Simulation summary

dissociative electron ionisation of an isolated SnF2(OH) molecule into SnF2⁺, neutral OH and 2 outgoing electrons by r²SCAN-D4//ωB97X-D3(BJ) (remark: not checked against measurements) -> thermodynamic threshold (T = 0 K) 12.60 eV
dissociative electron attachment to gas-phase GeHF3 yielding GeF3⁻ + H by B2GP-PLYP-D3(BJ)//ωB97X-D3(BJ) (remark: not checked against measurements) -> thermodynamic threshold (T = 0 K) -0.15 eV
loss of neutral SH on electron ionization of gas-phase Bi(SH) to leave Bi⁺ and 2 free electrons by r²SCAN-D4//ωB97X-D3(BJ) (remark: not checked against measurements; an atom's spin-orbit lowering may be too small) -> thermodynamic threshold (T = 0 K) 9.79 eV
gas-phase dissociative ionization e⁻ + ZrCpBr2 → ZrBr2 + Cp⁺ + 2 e⁻ by ωB97M-V//ωB97X-D3(BJ) (remark: not checked against measurements) -> thermodynamic threshold (T = 0 K) 13.13 eV
W(CO)4(N2)⁻ formation through loss of neutral CO in DEA to gaseous W(CO)5(N2) by r²SCAN-D4//ωB97X-D3(BJ) (remark: not checked against measurements) -> thermodynamic threshold (T = 0 K) -0.24 eV
the gas-phase ion-pair formation e⁻ + TaCl2(OMe) → TaCl(OMe)⁺ + Cl⁻ + e⁻ by PBE0-D3(BJ)//ωB97X-D3(BJ) (remark: not checked against measurements) -> thermodynamic threshold (T = 0 K) 8.30 eV
gas-phase dissociative ionization e⁻ + Ni(EtCp) → Ni + EtCp⁺ + 2 e⁻ by r²SCAN-D4//ωB97X-D3(BJ) (remark: not checked against measurements; an electronic state is unsure; a ground state's spin is unsure) -> thermodynamic threshold (T = 0 K) 10.40 eV
dissociative ionization of gaseous MoO(OH)2 by electron impact to give MoO(OH) + OH⁺ + 2 e⁻ by PBE0-D3(BJ)//ωB97X-D3(BJ) (remark: not checked against measurements; a ground state's spin is unsure) -> thermodynamic threshold (T = 0 K) 17.23 eV
formation of the CO⁺/CoI⁻ ion pair in electron collisions with free CoI(CO) molecules by CCSD(T)//ωB97X-D3(BJ) (remark: not checked against measurements; a ground state's spin is unsure) -> thermodynamic threshold (T = 0 K) 14.34 eV
the gas-phase dissociative ionization e⁻ + PH(SiH3) → P(SiH3)⁺ (rearranged) + H + 2 e⁻ by B2GP-PLYP-D3(BJ)//ωB97X-D3(BJ) (remark: not checked against measurements) -> thermodynamic threshold (T = 0 K) 11.15 eV
gas-phase dissociative ionization e⁻ + SeH(OiPr) → SeH⁺ + OiPr + 2 e⁻ by r²SCAN-D4//ωB97X-D3(BJ) (remark: not checked against measurements) -> thermodynamic threshold (T = 0 K) 11.87 eV
the gas-phase dissociative electron attachment e⁻ + BH2(NEt2) → BH2 + NEt2⁻ by r²SCAN-D4//ωB97X-D3(BJ) (remark: not checked against measurements) -> thermodynamic threshold (T = 0 K) 4.65 eV
dissociative electron ionisation of an isolated LaBr2(NH2) molecule into LaBr2⁺, neutral NH2 and 2 outgoing electrons by PBE0-D3(BJ)//ωB97X-D3(BJ) (remark: not checked against measurements) -> thermodynamic threshold (T = 0 K) 10.07 eV
gas-phase dissociative ionization e⁻ + SnMeF → SnMe + F⁺ + 2 e⁻ by B2GP-PLYP-D3(BJ)//ωB97X-D3(BJ) (remark: not checked against measurements) -> thermodynamic threshold (T = 0 K) 22.43 eV
gas-phase electron-impact dissociative ionization OsS3 + e⁻ → S⁺ + OsS2 + 2e⁻ by CCSD(T)//ωB97X-D3(BJ) (remark: not checked against measurements; a large triples correction) -> thermodynamic threshold (T = 0 K) 15.16 eV
the gas-phase dissociative ionization e⁻ + Si(O)Me → SiMe + O⁺ + 2 e⁻ by B2GP-PLYP-D3(BJ)//ωB97X-D3(BJ) (remark: not checked against measurements) -> thermodynamic threshold (T = 0 K) 19.77 eV
gas-phase ion-pair formation e⁻ + SiMe2(OSiMe3)2 → (CH3)3SiOSi(CH3)2OSi(CH2)(CH3)2⁺ (rearranged) + H⁻ + e⁻, parent molecule: octamethyltrisiloxane by PBE0-D3(BJ)//ωB97X-D3(BJ) (remark: not checked against measurements) -> thermodynamic threshold (T = 0 K) 9.35 eV
gas-phase dissociative ionization e⁻ + BiMe2 → BiMe⁺ + CH3 + 2 e⁻ by PBE0-D3(BJ)//ωB97X-D3(BJ) (remark: not checked against measurements) -> thermodynamic threshold (T = 0 K) 9.27 eV
gas-phase electron-impact dissociative ionization AuI2 + e⁻ → I⁺ + AuI + 2e⁻ by B2GP-PLYP-D3(BJ)//ωB97X-D3(BJ) (remark: not checked against measurements) -> thermodynamic threshold (T = 0 K) 12.23 eV
gas-phase dissociative ionization e⁻ + InMe3(SMe2) → InMe3⁺ + Me2S + 2 e⁻ by r²SCAN-D4//ωB97X-D3(BJ) (remark: not checked against measurements) -> thermodynamic threshold (T = 0 K) 8.36 eV
dissociation of an isolated PdOCl molecule into PdO and Cl⁻ upon capture of a free electron by CCSD(T)//ωB97X-D3(BJ) (remark: not checked against measurements) -> thermodynamic threshold (T = 0 K) -0.40 eV
dissociative electron attachment to gas-phase AlH2(CF3) yielding AlH(CF3)⁻ + H by B2GP-PLYP-D3(BJ)//ωB97X-D3(BJ) (remark: not checked against measurements) -> thermodynamic threshold (T = 0 K) 1.75 eV
gas-phase electron-impact dissociative ionization SnHF + e⁻ → H⁺ + SnF + 2e⁻ by ωB97M-V//ωB97X-D3(BJ) (remark: not checked against measurements) -> thermodynamic threshold (T = 0 K) 16.00 eV
dissociative electron attachment to gas-phase HfOBr2 yielding HfOBr⁻ + Br by CCSD(T)//ωB97X-D3(BJ) (remark: not checked against measurements) -> thermodynamic threshold (T = 0 K) 2.16 eV